Simulation summary

Calculations on atomic H adsorbed on Ru(10-15) precovered with 2.2 tmm per nm² (1.35 nm² cell, tmm: trimethylenemethane) with rev-vdW-DF2 (remark: this method missed its lab check on clean surfaces; the layer rearranges into a lower form than its reference; the layer has a lower arrangement that the search missed; the search may have missed a lower arrangement of the layer) yield a reaction energy of formation from gaseous H₂ of -0.67 eV and a shift in adsorption energy vs. the clean surface (positive if weaker) of -0.03 eV. Calculations on N replacing O near the interface between an Al₂O₃ overlayer and Al₀.₂₅Ga₀.₇₅N(0001) (2.9 Å into the amorphous Al2O3 from interface 2, the N face, (000-1), of Al0.25Ga0.75N against Al2O3, at a site bonded to 3 Al, Fermi level at the VBM of Al0.25Ga0.75N, against N2 molecules and O2 molecules) with HISS (remark: one site in one model; includes a wider rearrangement of the stack; not converged with the cell's size; not checked against measurements) yield a formation energy of the defect with charge q = +3 of 2.05 eV. Calculations on O vacancy in amorphous Ga–Sn–Zn–O with a cation ratio Ga:Sn:Zn of 1:2:4 (mean over sites, E_F = E_CBM, vs. ½O₂) with HISS (remark: a learned potential made the glass; not checked against measurements) yield a formation energy at charge +2 of 4.33 eV. Calculations on CHOH adsorbed on Mo(321) precovered with 2.4 (Cp) per nm² (1.67 nm² cell) with RPBE//rev-vdW-DF2 (remark: the same calculation in rev-vdW-DF2 missed its lab check on clean surfaces; the layer has a lower arrangement that the search missed) yield an energy of formation from CH₄(g), H₂O(g) and H₂(g) of 1.84 eV. With RPBE on r2SCAN geometries, we obtain for a neutral Si monovacancy (V_Si) in orthorhombic zirconium disilicide (ZrSi₂) in Cmcm (chemical potentials bounded by the elemental phases or spontaneous vacancy formation, competing compounds not considered) (remark: not checked against measurements) a formation energy in the Zr-rich limit of 0.00 eV and a formation energy in the Si-rich limit of 0.83 eV. With optB88-vdW//rev-vdW-DF2, we obtain for Pt(PF₃)₂ on the Si-terminated PtSi(011) surface (axes b < a < c) with a precoverage of 10.1 Si per nm² (supercell area of 1.58 nm²) (remark: the same calculation in rev-vdW-DF2 missed its lab check on clean surfaces) a formation energy w.r.t. Pt(s) + HF(g) + PH₃(g) + H₂(g) of -5.83 eV and a shift in adsorption energy vs. the clean surface (positive if weaker) of -0.29 eV. With RPBE//rev-vdW-DF2, we obtain for CH₃N(CH₃)CHCH(ads) on CoSi₂(110) with Co/Si termination (remark: the same calculation in rev-vdW-DF2 missed its lab check) an energy of formation from CH₄(g), NH₃(g) and H₂(g) of 4.67 eV. With HISS, we obtain for a Ga vacancy near the interface of pseudomorphic In0.5Ga0.5As on InP(001) (8.1 Å into the In0.5Ga0.5As from interface 1, at a site bonded to 4 As, Fermi level at the VBM of In0.5Ga0.5As, against α-Ga) (remark: one site in one model; a hybrid's energy for a metal is a doubtful reference; not checked against measurements) a formation energy of the defect with charge q = -2 of 5.15 eV and a formation energy of the defect with charge q = -3 of 5.84 eV. With r2SCAN+rVV10//rev-vdW-DF2, we obtain for CF3C(O)O adsorbed on Ir(100) (remark: the same calculation in rev-vdW-DF2 missed its lab check) a reaction energy of formation from gaseous H₂O, CH₄, HF and H₂ of 3.77 eV. Calculations on SiH₃SiH₂ adsorbate on RuSi(110) in the CsCl structure, terminated by both Ru and Si, carrying 7.2 preadsorbed Cl per nm² (supercell area of 0.97 nm²) with optB88-vdW//rev-vdW-DF2 (remark: the same calculation in rev-vdW-DF2 missed its lab check on clean surfaces; the surface itself rearranges; an adsorbate has partly split) yield an E_f (vs. SiH₄(g), H₂(g)) of -1.07 eV. Calculations on Al(CH₂CHCH₂)/NiAl(100) (Al-terminated) with rev-vdW-DF2 (remark: this method missed its lab check; some starts fell apart, so it may be short-lived) yield a ΔE_f (vs. Al(s), CH₄(g), H₂(g)) of 1.66 eV. With optB88-vdW//rev-vdW-DF2, we obtain for cyclo[CH(SiCl2)CHCHCHCH] adsorbed on Mo/Si-terminated tetragonal MoSi2(110) (remark: the same calculation in rev-vdW-DF2 missed its lab check) a reaction energy of formation from gaseous HCl, SiH₄, CH₄ and H₂ of 1.62 eV. Calculations on Ta(CH2) adsorbed on N-terminated ε-TaN(10-11) with r2SCAN+rVV10//rev-vdW-DF2 (remark: the same calculation in rev-vdW-DF2 missed its lab check) yield a ΔE_f (vs. Ta(s), CH₄(g), H₂(g)) of 1.32 eV. With r2SCAN+rVV10//rev-vdW-DF2, we obtain for NH₂ on the (111) surface of rhodium precovered with 11.9 fluorine atoms per nm² (supercell area of 1.01 nm²) (remark: the same calculation in rev-vdW-DF2 missed its lab check on clean surfaces; the layer rearranges into a higher form than its reference, and a lower one may exist; the slab's lower magnetic state isn't used) an E_f (vs. NH₃(g), H₂(g)) of -0.52 eV and a shift in adsorption energy vs. the clean surface (positive if weaker) of 0.06 eV. With HISS, we obtain for interstitial hydrogen close to the interface of a-Al₂O₃ on 1L MoS₂ (2.4 Å into the amorphous Al2O3 from interface 1, bonded to 1 O at charge +1, bonded to 1 H at charge -1, Fermi level at the VBM of monolayer MoS2, against H2 molecules) (remark: one site in one model; not checked against measurements) a formation energy of the defect with charge q = 0 of 2.32 eV. With r2SCAN, we obtain for interstitial N near the interface of amorphous SiO2 on amorphous InGaZnO4 (1.8 Å into the amorphous InGaZnO4 from interface 2, bonded to 1 Ga + 2 O at charge +3, bonded to 1 In + 1 O + 1 Si + 1 Zn at charge -1, Fermi level at the VBM of amorphous InGaZnO4, against N2 molecules) (remark: one site in one model; not converged with the cell's size; not checked against measurements) a formation energy of the defect with charge q = +3 of 1.09 eV and a formation energy of the defect with charge q = +2 of 1.45 eV. With r2SCAN+rVV10//rev-vdW-DF2, we obtain for SiH₃SiHSiH₃/Si-terminated NiSi₂(111) with an Cl precoverage of 8.7 nm⁻² (supercell area of 1.15 nm²) (remark: the same calculation in rev-vdW-DF2 missed its lab check on clean surfaces; the surface itself rearranges) an E_f (vs. SiH₄(g), H₂(g)) of 0.82 eV and a shift in adsorption energy vs. the clean surface (positive if weaker) of 1.71 eV. With HSE06, we obtain for an As vacancy near the interface of Al2O3 on In-terminated InAs(001) (2.0 Å into the InAs from interface 1, the upper cation-terminated (001) face of InAs against Al2O3, at a site bonded to 4 In, Fermi level at the VBM of InAs, against grey As) (remark: one site in one model; includes a wider rearrangement of the stack; not checked against measurements) a formation energy of the defect with charge q = -2 of 4.75 eV. With r2SCAN+rVV10//rev-vdW-DF2, we obtain for Hf(MeCp) adsorbed on Si-terminated HfSi(210) (axes b < c < a) (remark: the same calculation in rev-vdW-DF2 missed its lab check) a ΔE_f (vs. Hf(s), CH₄(g), H₂(g)) of 5.55 eV. Calculations on interstitial H near the interface of SiO2 on Si(001) (0.6 Å into the amorphous SiO2 from interface 1, bonded to 2 Si at charge +1, bonded to 1 Si at charge -1, Fermi level at the VBM of Si, against H2 molecules) with HSE06 (remark: one site in one model; not checked against measurements) yield a formation energy of the defect with charge q = -1 of 2.12 eV. With r2SCAN, we obtain for an interstitial O defect in the near-interface region of a SiO₂/4H-SiC(112̄0) stack (1.7 Å into the 4H-SiC from interface 2, bonded to 3 Si at charge +2, bonded to 1 C + 1 Si at charge -2, Fermi level at the VBM of 4H-SiC, against O2 molecules) (remark: one site in one model; includes a wider rearrangement of the stack; the defect moves or rebonds away from this site; not converged with the cell's size; not checked against measurements) a formation energy of the defect with charge q = +2 of -2.72 eV. Calculations on an H interstitial near the HfO₂/GaN(0001) interface (3.9 Å into amorphous HfO₂ from interface 1 (Ga face, (0001), of GaN against HfO₂), bonded to 1 O at charge +1 and to 3 Hf at charge -1, E_F at the GaN VBM, vs. H₂ molecules) with HISS (remark: one site in one model; its depth differs with its charge; not checked against measurements) yield a formation energy of the defect with charge q = -1 of 3.08 eV. Calculations on a neutral Al vacancy in NbAl3 in I4/mmm (rich limits set by the pure elements or spontaneous vacancies, ignoring other compounds) with RPBE on r2SCAN geometries (remark: not checked against measurements) yield a formation energy in the Nb-rich limit of 1.50 eV and a formation energy in the Al-rich limit of 2.06 eV. With HISS, we obtain for a-In-Ga-Zn-O (In:Ga:Zn = 5:1:3) containing an Cl_i defect (mean over sites, E_F = E_CBM, vs. ½Cl₂) (remark: a learned potential made the glass; not checked against measurements) a formation energy at charge -1 of -1.10 eV. Calculations on Cl on O's site in amorphous In-Ga oxide (In:Ga = 3:1) (at an O site originally bonded to In at 2.15 Å, In at 2.16 Å, In at 2.17 Å, In at 2.21 Å, Fermi level at the conduction band minimum, against ½Cl2 and ½O2) with DD-PBE0 (remark: a learned potential made the glass; not checked against measurements; one site in one model; includes a lasting rearrangement of the glass) yield a formation energy at charge +1 of 2.18 eV. Calculations on Al on Hf's site near the interface of amorphous HfO2 on amorphous Al2O3 (5.5 Å into the amorphous HfO2 from interface 2, at a site bonded to 6 O, Fermi level at the VBM of amorphous HfO2, against fcc Al and hcp Hf) with HISS (remark: one site in one model; a hybrid's energy for a metal is a doubtful reference; not checked against measurements) yield a formation energy of the defect with charge q = +1 of 2.67 eV, a formation energy of the defect with charge q = 0 of 4.66 eV and a formation energy of the defect with charge q = -1 of 5.88 eV. With optB88-vdW//rev-vdW-DF2, we obtain for CH2CHCH2 adsorbed on Ni-terminated δ-Ni2Si(100) (axes b < a < c) precovered with 13.4 Si per nm² (1.05 nm² cell) (remark: the same calculation in rev-vdW-DF2 missed its lab check on clean surfaces) an E_f (vs. CH₄(g), H₂(g)) of 1.71 eV and a shift in adsorption energy vs. the clean surface (positive if weaker) of -0.24 eV. Calculations on an O vacancy near the interface of amorphous Al2O3 on bixbyite In2O3(001) (0.0 Å into the amorphous Al2O3 from interface 2, at a site bonded to 2 Al + 2 In, Fermi level at the VBM of bixbyite In2O3, against O2 molecules) with HISS (remark: one site in one model; the defect moves or rebonds away from this site; not converged with the cell's size; not checked against measurements) yield a formation energy of the defect with charge q = 0 of 4.94 eV. With r2SCAN, we obtain for a P vacancy near the interface between HfO₂ and In-terminated InP(001) (2.0 Å into the InP from interface 2, the lower cation-terminated (001) face of InP against HfO2, at a site bonded to 4 In, Fermi level at the VBM of InP, against black P) (remark: one site in one model; includes a wider rearrangement of the stack; not converged with the cell's size; not checked against measurements) a formation energy of the defect with charge q = -4 of 8.30 eV. Calculations on a-In-Ga-Zn-O (In:Ga:Zn = 2:2:1) containing an Cl_i defect (at a site where it rests at charge -1 as a chloride ion, with Cl bonded to In at 2.54 Å, Fermi level at the conduction band minimum, against ½Cl2) with HSE06 (relaxed in HSE06) (remark: a learned potential made the glass; not checked against measurements; one site in one model; includes a lasting rearrangement of the glass) yield a formation energy at charge -1 of -1.48 eV. Calculations on CHCHCHCHC(ads) on RuAl(110) with Al/Ru termination with rev-vdW-DF2 (remark: this method missed its lab check) yield an E_f (vs. CH₄(g), H₂(g)) of 4.59 eV. Calculations on V_N defect in the interface region of SiO₂ on GaN(11̄00) (1.7 Å into the GaN from interface 1, at a site bonded to 4 Ga, Fermi level at the VBM of GaN, against N2 molecules) with r2SCAN (remark: one site in one model; the defect moves or rebonds away from this site; its rebonding leaves an atom further out short of a bond; not checked against measurements) yield a formation energy of the defect with charge q = +2 of 0.57 eV.